Relaxed structures from a DFT study of Si at the Σ13 (510)[001] symmetric tilt grain boundary in fcc Al

They can include metastable forms and reference structures, such as a clean host or a free molecule. Learned potentials proposed many of the starting structures, and made any amorphous part.

A slab (204 Al and 1 Si atoms), relaxed in r2SCAN with the first 30 atoms held:
205
Lattice="11.984 0 0 0 10.1844 0 0 0 39.64" pbc="T T F"
Al 2.999 7.162 18.449
Al 6.994 7.162 18.449
Al 10.988 7.162 18.449
Al 1.002 9.094 18.593
Al 4.996 9.094 18.593
Al 8.991 9.094 18.593
Al 2.999 0.992 18.834
Al 6.994 0.992 18.834
Al 10.988 0.992 18.834
Al 1.002 2.989 19.259
Al 4.996 2.989 19.259
Al 8.991 2.989 19.259
Al 2.999 4.817 20.253
Al 6.994 4.817 20.253
Al 10.988 4.817 20.253
Al 1.002 0.695 20.604
Al 4.996 0.695 20.604
Al 8.991 0.695 20.604
Al 1.002 6.855 20.649
Al 4.996 6.855 20.649
Al 8.991 6.855 20.649
Al 2.999 8.909 20.614
Al 6.994 8.909 20.614
Al 10.988 8.909 20.614
Al 1.002 3.091 21.874
Al 4.996 3.091 21.874
Al 8.991 3.091 21.874
Al 2.999 1.053 22.342
Al 6.994 1.053 22.342
Al 10.988 1.053 22.342
Si 0.99 7.766 6.418
Al 2.899 9.64 6.538
Al 11.07 9.64 6.54
Al 6.984 9.679 6.605
Al 4.957 1.346 6.847
Al 9.013 1.346 6.845
Al 0.995 1.427 6.881
Al 6.986 3.295 7.228
Al 2.981 3.357 7.243
Al 10.993 3.36 7.243
Al 0.993 5.348 7.546
Al 5.013 5.264 7.625
Al 8.962 5.267 7.628
Al 6.987 7.261 7.942
Al 3.045 7.241 8.008
Al 10.926 7.241 8.012
Al 4.95 9.193 8.412
Al 9.022 9.195 8.412
Al 0.996 9.233 8.553
Al 2.992 0.989 8.872
Al 6.987 0.998 8.88
Al 10.984 0.989 8.873
Al 4.99 2.936 9.231
Al 8.987 2.939 9.231
Al 0.996 2.935 9.251
Al 2.983 4.896 9.598
Al 6.988 4.869 9.616
Al 10.989 4.896 9.599
Al 0.994 6.827 10.014
Al 5.015 6.829 10.001
Al 8.957 6.829 10.002
Al 2.995 8.772 10.423
Al 6.983 8.783 10.392
Al 10.976 8.774 10.424
Al 4.986 0.547 10.807
Al 8.986 0.548 10.81
Al 0.996 0.596 10.86
Al 3.006 2.531 11.214
Al 6.987 2.536 11.218
Al 10.969 2.532 11.213
Al 0.995 4.485 11.599
Al 4.986 4.48 11.591
Al 8.986 4.481 11.594
Al 2.997 6.43 11.976
Al 6.987 6.43 11.975
Al 10.975 6.431 11.979
Al 0.995 8.385 12.372
Al 4.996 8.386 12.367
Al 8.975 8.387 12.363
Al 3 0.171 12.759
Al 6.986 0.168 12.757
Al 10.973 0.172 12.756
Al 4.995 2.141 13.159
Al 8.981 2.145 13.158
Al 0.996 2.152 13.162
Al 2.998 4.112 13.569
Al 6.991 4.11 13.571
Al 10.983 4.112 13.571
Al 0.997 6.062 13.961
Al 4.996 6.058 13.961
Al 8.983 6.057 13.96
Al 2.996 7.997 14.337
Al 6.989 7.998 14.334
Al 10.983 7.998 14.336
Al 1 9.959 14.707
Al 4.995 9.953 14.707
Al 8.987 9.953 14.708
Al 2.998 1.754 15.093
Al 6.993 1.753 15.09
Al 10.988 1.754 15.093
Al 1.002 3.744 15.527
Al 4.995 3.735 15.518
Al 8.991 3.735 15.518
Al 3 5.688 15.95
Al 6.992 5.688 15.957
Al 10.985 5.687 15.952
Al 0.999 7.592 16.316
Al 4.992 7.59 16.321
Al 8.989 7.589 16.321
Al 2.995 9.534 16.643
Al 6.99 9.528 16.647
Al 10.987 9.533 16.643
Al 4.995 1.346 16.967
Al 8.989 1.346 16.968
Al 1 1.351 16.97
Al 3 3.388 17.45
Al 6.991 3.385 17.443
Al 10.985 3.386 17.45
Al 1 5.341 18.014
Al 4.996 5.339 18.016
Al 8.99 5.337 18.011
Al 1 9.134 22.619
Al 4.995 9.133 22.617
Al 8.989 9.134 22.617
Al 2.996 7.188 22.778
Al 6.991 7.19 22.778
Al 10.985 7.19 22.779
Al 0.999 5.37 23.225
Al 4.994 5.371 23.224
Al 8.988 5.37 23.226
Al 2.998 3.422 23.735
Al 6.992 3.421 23.737
Al 10.988 3.421 23.735
Al 1.001 1.393 24.2
Al 4.996 1.393 24.199
Al 8.99 1.394 24.199
Al 3 9.582 24.543
Al 6.994 9.584 24.542
Al 10.988 9.583 24.542
Al 1.002 7.636 24.895
Al 4.997 7.636 24.895
Al 8.99 7.636 24.894
Al 2.997 5.719 25.25
Al 6.991 5.718 25.25
Al 10.985 5.719 25.25
Al 1 3.778 25.69
Al 4.995 3.778 25.69
Al 8.989 3.778 25.69
Al 2.995 1.796 26.099
Al 6.991 1.796 26.098
Al 10.986 1.796 26.099
Al 0.997 10.003 26.491
Al 4.991 10.003 26.491
Al 8.986 10.004 26.49
Al 2.994 8.033 26.87
Al 6.988 8.033 26.869
Al 10.982 8.033 26.869
Al 0.999 6.083 27.266
Al 4.993 6.083 27.265
Al 8.987 6.084 27.266
Al 2.997 4.132 27.666
Al 6.99 4.133 27.666
Al 10.986 4.133 27.666
Al 0.998 2.178 28.048
Al 4.993 2.179 28.045
Al 8.987 2.179 28.046
Al 2.994 0.225 28.433
Al 6.988 0.225 28.432
Al 10.983 0.225 28.433
Al 0.995 8.437 28.817
Al 4.99 8.436 28.818
Al 8.984 8.436 28.817
Al 2.994 6.469 29.228
Al 6.988 6.468 29.228
Al 10.984 6.469 29.228
Al 0.999 4.53 29.667
Al 4.992 4.53 29.666
Al 8.987 4.53 29.667
Al 2.996 2.58 30.036
Al 6.99 2.58 30.034
Al 10.986 2.58 30.036
Al 0.998 0.632 30.407
Al 4.992 0.631 30.406
Al 8.987 0.631 30.403
Al 2.994 8.879 30.757
Al 6.989 8.877 30.756
Al 10.986 8.878 30.756
Al 0.998 6.902 31.172
Al 4.991 6.9 31.174
Al 8.987 6.9 31.174
Al 2.994 4.944 31.711
Al 6.99 4.946 31.708
Al 10.988 4.943 31.709
Al 1.001 2.962 32.023
Al 4.991 2.962 32.019
Al 8.99 2.96 32.019
Al 2.992 1.018 32.407
Al 6.989 1.019 32.4
Al 10.984 1.019 32.405
Al 0.997 9.238 32.781
Al 4.99 9.236 32.779
Al 8.986 9.236 32.776
Al 2.992 7.362 33.037
Al 6.989 7.359 33.037
Al 10.987 7.359 33.035

A slab (203 Al and 1 Si atoms), relaxed in r2SCAN with the first 30 atoms held:
204
Lattice="11.984 0 0 0 10.1844 0 0 0 39.64" pbc="T T F"
Al 2.999 7.162 18.449
Al 6.994 7.162 18.449
Al 10.988 7.162 18.449
Al 1.002 9.094 18.593
Al 4.996 9.094 18.593
Al 8.991 9.094 18.593
Al 2.999 0.992 18.834
Al 6.994 0.992 18.834
Al 10.988 0.992 18.834
Al 1.002 2.989 19.259
Al 4.996 2.989 19.259
Al 8.991 2.989 19.259
Al 2.999 4.817 20.253
Al 6.994 4.817 20.253
Al 10.988 4.817 20.253
Al 1.002 0.695 20.604
Al 4.996 0.695 20.604
Al 8.991 0.695 20.604
Al 1.002 6.855 20.649
Al 4.996 6.855 20.649
Al 8.991 6.855 20.649
Al 2.999 8.909 20.614
Al 6.994 8.909 20.614
Al 10.988 8.909 20.614
Al 1.002 3.091 21.874
Al 4.996 3.091 21.874
Al 8.991 3.091 21.874
Al 2.999 1.053 22.342
Al 6.994 1.053 22.342
Al 10.988 1.053 22.342
Al 6.965 9.698 6.609
Al 11.008 9.698 6.605
Al 0.946 1.421 6.927
Al 5.043 1.42 6.935
Al 8.987 1.373 6.855
Al 2.992 3.298 7.215
Al 7.015 3.358 7.257
Al 10.96 3.357 7.257
Al 0.998 5.27 7.622
Al 4.994 5.271 7.623
Al 8.988 5.311 7.633
Al 6.969 7.277 7.937
Al 11.008 7.277 7.934
Al 2.998 7.214 8.014
Al 1.058 9.212 8.4
Al 4.933 9.211 8.404
Al 8.989 9.209 8.453
Al 2.995 0.967 8.787
Al 7.007 1.013 8.909
Al 10.971 1.011 8.908
Al 8.989 2.947 9.243
Al 1.004 2.954 9.256
Al 4.987 2.952 9.258
Al 2.995 4.892 9.618
Al 6.989 4.898 9.622
Al 10.986 4.896 9.621
Al 0.993 6.837 9.989
Al 4.998 6.838 9.989
Al 8.988 6.855 9.971
Al 2.994 8.782 10.412
Al 6.971 8.786 10.389
Al 11.001 8.785 10.389
Al 1.003 0.557 10.809
Al 4.985 0.558 10.81
Al 8.986 0.558 10.828
Al 2.994 2.511 11.189
Al 6.99 2.549 11.229
Al 10.984 2.55 11.228
Al 1.005 4.492 11.605
Al 4.984 4.492 11.606
Al 8.987 4.484 11.599
Al 2.994 6.431 11.977
Al 6.992 6.439 11.977
Al 10.98 6.437 11.975
Al 0.999 8.383 12.359
Al 4.989 8.385 12.362
Al 8.985 8.386 12.353
Al 2.994 0.169 12.753
Al 6.983 0.165 12.751
Al 10.989 0.164 12.754
Al 1.001 2.142 13.152
Al 4.989 2.141 13.152
Al 8.986 2.148 13.154
Al 2.997 4.103 13.567
Al 6.989 4.116 13.574
Al 10.988 4.115 13.574
Al 1.002 6.061 13.962
Al 4.991 6.062 13.964
Al 8.989 6.064 13.955
Al 2.997 7.998 14.335
Al 6.99 8.001 14.335
Al 10.986 8.001 14.336
Al 1 9.956 14.706
Al 4.995 9.956 14.707
Al 8.989 9.954 14.701
Al 2.999 1.757 15.094
Al 6.993 1.757 15.091
Al 10.989 1.757 15.09
Al 1.001 3.739 15.523
Al 4.998 3.739 15.523
Al 8.992 3.737 15.521
Al 2.999 5.684 15.951
Al 6.997 5.689 15.956
Al 10.985 5.688 15.956
Al 0.999 7.59 16.323
Al 4.997 7.59 16.325
Al 8.989 7.592 16.318
Al 2.997 9.531 16.645
Al 6.992 9.533 16.646
Al 10.986 9.536 16.646
Al 0.999 1.351 16.968
Al 4.995 1.351 16.967
Al 8.989 1.352 16.962
Al 2.998 3.384 17.446
Al 6.994 3.386 17.448
Al 10.986 3.385 17.446
Al 1.001 5.338 18.013
Al 4.996 5.338 18.011
Al 8.992 5.34 18.01
Al 0.999 9.132 22.614
Al 4.996 9.128 22.614
Al 8.989 9.136 22.617
Al 2.995 7.179 22.769
Al 6.995 7.188 22.778
Al 10.982 7.19 22.778
Al 0.993 5.37 23.227
Al 4.999 5.37 23.225
Al 8.99 5.364 23.231
Al 2.998 3.423 23.737
Al 6.99 3.416 23.743
Al 10.99 3.417 23.744
Al 1.002 1.395 24.202
Al 4.995 1.395 24.202
Al 8.99 1.39 24.204
Al 2.999 9.582 24.538
Al 6.994 9.584 24.544
Al 10.989 9.584 24.546
Al 0.999 7.637 24.89
Al 4.996 7.635 24.891
Al 8.99 7.636 24.896
Al 2.996 5.722 25.248
Al 6.985 5.718 25.255
Al 10.99 5.72 25.256
Al 1.005 3.778 25.7
Al 4.989 3.778 25.7
Al 8.99 3.786 25.692
Al 2.995 1.797 26.105
Al 6.992 1.8 26.103
Al 10.984 1.801 26.104
Al 0.999 10.007 26.489
Al 4.987 10.006 26.489
Al 8.986 10.002 26.501
Al 2.994 8.036 26.861
Al 6.986 8.035 26.871
Al 10.986 8.036 26.871
Al 1.001 6.087 27.271
Al 4.988 6.087 27.27
Al 8.987 6.089 27.267
Al 2.994 4.135 27.678
Al 6.988 4.136 27.668
Al 10.985 4.136 27.669
Al 0.994 2.184 28.051
Al 4.995 2.183 28.05
Al 8.987 2.184 28.051
Al 2.994 0.228 28.429
Al 6.984 0.231 28.439
Al 10.986 0.231 28.439
Al 0.995 8.444 28.813
Al 4.987 8.443 28.814
Al 8.984 8.438 28.823
Al 2.992 6.473 29.228
Al 6.99 6.468 29.226
Al 10.98 6.469 29.229
Al 0.997 4.538 29.681
Al 4.99 4.54 29.681
Al 8.985 4.529 29.674
Al 2.994 2.59 30.025
Al 6.971 2.577 30.052
Al 11 2.576 30.051
Al 1.011 0.621 30.439
Al 4.974 0.619 30.438
Al 8.985 0.644 30.408
Al 2.993 8.885 30.746
Al 7.005 8.882 30.749
Al 10.963 8.882 30.749
Al 0.996 6.928 31.183
Al 4.989 6.929 31.182
Al 8.983 6.905 31.175
Al 2.994 4.93 31.722
Al 6.986 4.958 31.706
Al 10.984 4.957 31.704
Al 0.999 2.968 32.027
Al 4.989 2.968 32.029
Al 8.985 2.978 32.023
Al 2.992 1.036 32.425
Al 6.998 1.032 32.411
Al 10.97 1.035 32.413
Al 8.983 9.248 32.78
Al 0.95 9.252 32.812
Al 5.031 9.251 32.81
Al 2.992 7.331 32.986
Al 7 7.365 33.045
Al 10.966 7.362 33.045
Si 2.99 9.485 34.344

A slab (204 Al atoms), relaxed in r2SCAN with the first 30 atoms held:
204
Lattice="11.984 0 0 0 10.1844 0 0 0 39.64" pbc="T T F"
Al 2.999 7.162 18.449
Al 6.994 7.162 18.449
Al 10.988 7.162 18.449
Al 1.002 9.094 18.593
Al 4.996 9.094 18.593
Al 8.991 9.094 18.593
Al 2.999 0.992 18.834
Al 6.994 0.992 18.834
Al 10.988 0.992 18.834
Al 1.002 2.989 19.259
Al 4.996 2.989 19.259
Al 8.991 2.989 19.259
Al 2.999 4.817 20.253
Al 6.994 4.817 20.253
Al 10.988 4.817 20.253
Al 1.002 0.695 20.604
Al 4.996 0.695 20.604
Al 8.991 0.695 20.604
Al 1.002 6.855 20.649
Al 4.996 6.855 20.649
Al 8.991 6.855 20.649
Al 2.999 8.909 20.614
Al 6.994 8.909 20.614
Al 10.988 8.909 20.614
Al 1.002 3.091 21.874
Al 4.996 3.091 21.874
Al 8.991 3.091 21.874
Al 2.999 1.053 22.342
Al 6.994 1.053 22.342
Al 10.988 1.053 22.342
Al 6.965 9.694 6.609
Al 11.008 9.694 6.603
Al 0.948 1.416 6.927
Al 5.042 1.415 6.936
Al 8.987 1.369 6.852
Al 2.992 3.293 7.216
Al 7.014 3.353 7.256
Al 10.96 3.353 7.256
Al 0.997 5.265 7.62
Al 4.994 5.266 7.622
Al 8.988 5.308 7.631
Al 6.969 7.273 7.935
Al 11.008 7.272 7.931
Al 2.997 7.209 8.013
Al 1.057 9.207 8.4
Al 4.934 9.206 8.404
Al 8.989 9.205 8.451
Al 2.994 0.962 8.789
Al 7.008 1.009 8.909
Al 10.97 1.007 8.906
Al 8.989 2.944 9.241
Al 4.987 2.949 9.259
Al 1.003 2.95 9.256
Al 2.995 4.888 9.617
Al 6.989 4.894 9.621
Al 10.986 4.893 9.62
Al 0.992 6.833 9.989
Al 4.998 6.834 9.989
Al 8.988 6.851 9.97
Al 2.994 8.777 10.413
Al 6.971 8.782 10.389
Al 11 8.781 10.388
Al 1.002 0.553 10.81
Al 4.985 0.554 10.81
Al 8.986 0.555 10.826
Al 2.994 2.508 11.19
Al 6.991 2.546 11.229
Al 10.983 2.547 11.227
Al 1.004 4.489 11.605
Al 4.984 4.489 11.606
Al 8.987 4.481 11.598
Al 2.994 6.427 11.977
Al 6.992 6.436 11.977
Al 10.98 6.434 11.974
Al 0.999 8.379 12.359
Al 4.989 8.381 12.362
Al 8.985 8.383 12.352
Al 2.994 0.166 12.755
Al 6.983 0.162 12.751
Al 10.989 0.161 12.753
Al 1 2.14 13.153
Al 4.989 2.138 13.152
Al 8.986 2.145 13.153
Al 2.997 4.101 13.567
Al 6.989 4.114 13.573
Al 10.988 4.112 13.573
Al 1.002 6.059 13.962
Al 4.992 6.059 13.964
Al 8.989 6.061 13.954
Al 2.997 7.995 14.336
Al 6.99 7.998 14.336
Al 10.985 7.998 14.336
Al 0.999 9.953 14.706
Al 4.995 9.954 14.707
Al 8.989 9.951 14.701
Al 2.999 1.755 15.094
Al 6.993 1.755 15.092
Al 10.989 1.755 15.089
Al 1 3.738 15.522
Al 4.998 3.737 15.522
Al 8.992 3.735 15.52
Al 2.999 5.682 15.951
Al 6.997 5.687 15.955
Al 10.985 5.686 15.955
Al 0.999 7.588 16.324
Al 4.997 7.588 16.326
Al 8.989 7.59 16.317
Al 2.997 9.531 16.645
Al 6.993 9.532 16.647
Al 10.985 9.534 16.646
Al 0.998 1.349 16.967
Al 4.995 1.349 16.967
Al 8.989 1.352 16.963
Al 2.998 3.383 17.445
Al 6.994 3.385 17.448
Al 10.986 3.385 17.446
Al 1.001 5.337 18.014
Al 4.996 5.337 18.011
Al 8.991 5.339 18.009
Al 1 9.133 22.614
Al 4.994 9.131 22.615
Al 8.989 9.137 22.618
Al 2.994 7.181 22.768
Al 6.993 7.192 22.781
Al 10.983 7.193 22.781
Al 0.993 5.37 23.222
Al 4.998 5.37 23.221
Al 8.989 5.368 23.229
Al 2.998 3.424 23.737
Al 6.99 3.419 23.741
Al 10.989 3.421 23.743
Al 1.003 1.395 24.205
Al 4.994 1.395 24.205
Al 8.99 1.393 24.202
Al 2.999 9.584 24.542
Al 6.993 9.584 24.546
Al 10.99 9.585 24.547
Al 1.002 7.639 24.892
Al 4.994 7.638 24.893
Al 8.99 7.64 24.897
Al 2.996 5.725 25.246
Al 6.985 5.723 25.253
Al 10.989 5.724 25.254
Al 1.005 3.783 25.697
Al 4.989 3.783 25.696
Al 8.989 3.786 25.691
Al 2.995 1.796 26.11
Al 6.99 1.802 26.102
Al 10.986 1.802 26.102
Al 1.001 10.008 26.494
Al 4.984 10.007 26.495
Al 8.986 10.006 26.497
Al 2.993 8.042 26.88
Al 6.98 8.039 26.875
Al 10.99 8.039 26.874
Al 1.003 6.093 27.269
Al 4.986 6.093 27.268
Al 8.987 6.091 27.263
Al 2.994 4.145 27.676
Al 6.985 4.138 27.665
Al 10.988 4.138 27.667
Al 8.986 2.184 28.049
Al 0.999 2.184 28.051
Al 4.989 2.183 28.051
Al 6.98 0.23 28.439
Al 10.989 0.23 28.439
Al 2.993 0.228 28.454
Al 1.003 8.45 28.835
Al 4.979 8.449 28.836
Al 8.984 8.443 28.816
Al 2.992 6.486 29.246
Al 6.983 6.476 29.226
Al 10.986 6.476 29.229
Al 0.999 4.54 29.674
Al 4.986 4.542 29.673
Al 8.985 4.54 29.666
Al 2.994 2.59 30.03
Al 6.98 2.585 30.037
Al 10.99 2.585 30.036
Al 0.999 0.636 30.437
Al 4.985 0.634 30.436
Al 8.984 0.641 30.403
Al 2.992 8.908 30.842
Al 6.999 8.885 30.758
Al 10.968 8.886 30.758
Al 0.991 6.914 31.189
Al 4.993 6.914 31.187
Al 8.983 6.914 31.163
Al 2.993 4.928 31.709
Al 6.996 4.955 31.7
Al 10.973 4.955 31.699
Al 0.975 2.984 32.02
Al 5.011 2.984 32.021
Al 8.985 2.984 32.016
Al 7.011 1.046 32.404
Al 10.954 1.049 32.404
Al 2.991 1.103 32.43
Al 0.905 9.248 32.816
Al 5.073 9.244 32.813
Al 8.982 9.25 32.782
Al 2.993 7.281 33.031
Al 7.02 7.344 33.043
Al 10.946 7.342 33.042
Al 2.989 9.525 34.471
